Simulation summary

Compound & Space group & System & Method & Remark & Result \\
\hline
ReZrS$_2$Te$_2$ & P3m1, #156 & - & rVV10 & - & volume 25 A^3/atom \\
TiAgKF$_6$ & P312, #149 & - & r²SCAN+D3(BJ)-ATM & - & lowest zone-center optical phonon frequency (negative if imaginary) -36.11 cm-1; mean electronic dielectric constant ε$_∞$ 2.248; static refractive index n(0) averaged over directions 1.499; birefringence (n$_e$ − n$_o$) -0.102 \\
GaNiGe & P4/nmm, #129 & - & r2SCAN & - & volume 14 A^3/atom \\
Au$_3$Pt$_2$ & R$\bar{3}$m, #166 & - & HSEsol & - & volume 16 A^3/atom \\
HgCd$_3$S$_2$Te$_2$ & R3m, #160 & - & r2SCAN & - & lowest zone-center optical phonon frequency (negative if imaginary) 18.26 cm-1; 300 K lattice thermal conductivity (LTC) transverse to the c axis 1.471 W/(m K) \\
InPbCsCl$_6$ & P312, #149 & -0.8% uniaxial deformation along [11$\bar{2}$0] & HSE06 & without LO-TO splitting & highest Γ-point phonon frequency 262 cm-1 \\
GaAlNP & P3m1 & +4.5% uniaxial strain along [0001] & PBEsol & without LO-TO splitting & highest Γ-point phonon frequency 604 cm-1 \\
SrSb$_3$ & C2/m, #12 & - & HSE06 & - & volume 34 A^3/atom \\
RhYGe$_3$ & I4mm, #107 & - & PBEsol & without LO-TO splitting & highest Γ-point phonon frequency 283 cm-1 \\
HgCd$_4$SeTe$_4$ & I$\bar{4}$, #82 & - & HSE06 & - & lattice constant a 10.24 Å; unit cell dimension c 6.480 Å; ρ 6.058 g/cm^3; average distance from each atom to its closest neighbor 2.757 Å; minimum distance from Se to its nearest neighbors 2.680 Å; distance from Se to its farthest first-shell neighbor 2.680 Å \\
Ni$_7$Ir & Fm$\bar{3}$m, #225 & - & PET-OMat-S (machine-learned potential) & - & VRH shear modulus G 96.20 GPa; Young's modulus E in the Hill approximation 250.2 GPa; c$_{11}$ 288.6 GPa; c$_{12}$ 169.1 GPa; c$_{44}$ 132.3 GPa; Poisson's ratio ν$_H$ in the Hill approximation 0.300 \\
VWMoRu & F-43m & - & PBEsol+DMFT & - & calculated band gap E$_g$ 0.0 eV \\
SiGe5P8 & Cc & - & PET-MAD-S 1.6 (machine-learned potential) & - & E$_{form}$ 0.1 eV/atom \\
Zr2RhHg & P4/mmm & - & HSE06 & doubtful: it relaxed to a cell whose proportions differ from the given one's by over 8% & lowest zone-center optical phonon frequency (negative if imaginary) 36.74 cm-1 \\
RuMnYSi$_2$ & I$\bar{4}$m2, #119 & - & HSE06 & - & magnetic moment per atom 0.6 μB per atom \\
In$_2$ScAlN$_4$ & C2/m, #12 & - & r²SCAN+D3(BJ)-ATM & - & volume 11 A^3/atom \\